Simulation summary

Hg5In3O4 [Cm, No. 8] / PBEsol / mean distance from the Hg site to its 2 nearest neighbours 2.260 Å